Calculated properties

## zinc-blende AlP, biaxially strained by +1.6% in the (001) plane
PBE results
density: 2.264 g/cm³
mean distance to the nearest neighbour: 2.400 Å
shortest distance from Al to its first shell of neighbours: 2.400 Å
longest distance from Al to its first shell of neighbours: 2.400 Å
strain normal to the (001) plane: -1.592 %
expt.: unstrained AlP (cubic, F-43m): density = 2.4 g/cm³ (300 K)

## ordered PbSe₀.₅Te₀.₅ in R3̄m, rhombohedral
PBEsol results
density: 8.414 g/cm³
mean distance to the nearest neighbour: 3.096 Å
lattice constant a: 4.427 Å
lattice constant c: 21.66 Å
mean distance from the Pb site to its 6 nearest neighbours: 3.131 Å

## ordered In₀.₅Al₀.₅As₀.₅Sb₀.₅ in Pmm2, orthorhombic
PBEsol results
density: 4.931 g/cm³
mean distance to the nearest neighbour: 2.584 Å
lattice constant a: 4.299 Å
lattice constant b: 4.343 Å
lattice constant c: 6.107 Å
mean distance from the In site to its 4 nearest neighbours: 2.714 Å

## LiMg₃ in Fm3̄m, cubic
PBE results
density: 1.536 g/cm³
mean distance to the nearest neighbour: 3.038 Å
lattice constant a: 7.016 Å
mean distance from the Mg site to its 12 nearest neighbours: 3.195 Å

## Zr₆CoAlSb in P6̄2m, hexagonal
PBEsol results
density: 6.930 g/cm³
mean distance to the nearest neighbour: 2.756 Å
lattice constant a: 7.840 Å
lattice constant c: 6.797 Å

## TaCd₂ in Cmmm, orthorhombic
PBEsol results
density: 11.95 g/cm³
mean distance to the nearest neighbour: 2.862 Å
lattice constant a: 3.858 Å
lattice constant b: 13.11 Å
lattice constant c: 4.458 Å
mean distance from the Cd site to its 12 nearest neighbours: 3.003 Å

## LiBS2 in I-42d
PBE results
density: 2.270 g/cm³
mean distance to the nearest neighbour: 2.067 Å
lattice constant a: 5.390 Å
lattice constant c: 8.246 Å
mean distance from the Li site to its 4 nearest neighbours: 2.433 Å

## Ti₃Ag in Pm3̄m, cubic
PBEsol results
density: 6.348 g/cm³
mean distance to the nearest neighbour: 2.854 Å
lattice constant a: 4.037 Å
mean distance from the Ag site to its 12 nearest neighbours: 2.854 Å

## RuMoN2 in R-3m
PBE results
density: 9.392 g/cm³
mean distance to the nearest neighbour: 2.151 Å
lattice constant a: 3.195 Å
lattice constant c: 13.51 Å
mean distance from the Ru site to its 6 nearest neighbours: 2.140 Å

## ordered Cd₀.₂₅Zn₀.₇₅Se in Amm2, orthorhombic
PBEsol results
density: 5.162 g/cm³
mean distance to the nearest neighbour: 2.458 Å
lattice constant a: 4.073 Å
lattice constant b: 9.794 Å
lattice constant c: 10.07 Å
mean distance from the Se site to its 4 nearest neighbours: 2.500 Å

## YCuOTe in Pmm2, orthorhombic
PBEsol results
density: 6.041 g/cm³
mean distance to the nearest neighbour: 2.264 Å
lattice constant a: 3.997 Å
lattice constant b: 4.313 Å
lattice constant c: 4.721 Å
mean distance from the Y site to its 2 nearest neighbours: 2.163 Å

## BaCaZr2O6 in Cmmm
PBE results
density: 5.231 g/cm³
mean distance to the nearest neighbour: 2.221 Å
lattice constant a: 8.224 Å
lattice constant b: 8.360 Å
lattice constant c: 4.209 Å
shortest distance from Zr to another atom: 2.087 Å

## BiSbTe₃ in Cm, monoclinic
PBE+D3(BJ) results
density: 7.329 g/cm³
mean distance to the nearest neighbour: 3.057 Å

## AgBiO₂ in R3̄m, rhombohedral
r2SCAN results
density: 9.424 g/cm³
mean distance to the nearest neighbour: 2.450 Å
lattice constant a: 3.577 Å
lattice constant c: 16.64 Å
mean distance from the Ag site to its 6 nearest neighbours: 2.570 Å

## Ta₂NbRu₃ in P4/mmm, tetragonal
PBEsol results
density: 13.46 g/cm³
mean distance to the nearest neighbour: 2.685 Å
lattice constant a: 3.043 Å
lattice constant c: 10.10 Å
mean distance from the Ta site to its 8 nearest neighbours: 2.682 Å

## MgCdSn2O6 in R3
PBEsol results
density: 6.433 g/cm³
mean distance to the nearest neighbour: 2.072 Å
lattice constant a: 5.398 Å
lattice constant c: 14.43 Å
mean distance from the Mg site to its 6 nearest neighbours: 2.140 Å

## ScAl₃O₆ in R3̄, rhombohedral
PBEsol results
density: 3.961 g/cm³
mean distance to the nearest neighbour: 1.890 Å
lattice constant a: 4.916 Å
lattice constant c: 26.67 Å

## YLuO3 in P3m1, P3m1 order with 17% unlike pairs
PBE results
density: 7.708 g/cm³
mean distance to the nearest neighbour: 2.260 Å
lattice constant a: 3.637 Å
lattice constant c: 17.59 Å

## ZnSb₂TiS₆ in R3, rhombohedral
PBEsol results
density: 4.327 g/cm³
mean distance to the nearest neighbour: 2.409 Å
lattice constant a: 6.577 Å
lattice constant c: 16.87 Å

## RbNaSe in F-43m
r2SCAN results
density: 2.890 g/cm³
mean distance to the nearest neighbour: 3.270 Å
lattice constant a: 7.552 Å
mean distance from the Na site to its 4 nearest neighbours: 3.270 Å

## Ca2ZnAs2 in I4/mmm
PBEsol results
density: 3.591 g/cm³
mean distance to the nearest neighbour: 2.534 Å
lattice constant a: 4.221 Å
lattice constant c: 15.33 Å
mean distance from the As site to its first shell of neighbours: 2.278 Å

## HfZrGa in Ima2
LDA results
density: 9.941 g/cm³
mean distance to the nearest neighbour: 2.755 Å
lattice constant a: 5.283 Å
lattice constant b: 6.549 Å
lattice constant c: 6.555 Å
mean distance from the Ga site to its 10 nearest neighbours: 2.779 Å

## ordered SrHf₀.₅Ti₀.₅O₃ in C2/m, monoclinic
r2SCAN results
density: 6.465 g/cm³
mean distance to the nearest neighbour: 2.095 Å
lattice constant a: 9.776 Å
lattice constant b: 5.651 Å
lattice constant c: 5.677 Å
β of the conventional cell: 125.4 °

## CuAu-ordered In₀.₅Ga₀.₅P
PBE results
density: 4.345 g/cm³
mean distance to the nearest neighbour: 2.450 Å
lattice constant a: 4.043 Å
lattice constant c: 5.764 Å
mean distance from the P site to its 4 nearest neighbours: 2.484 Å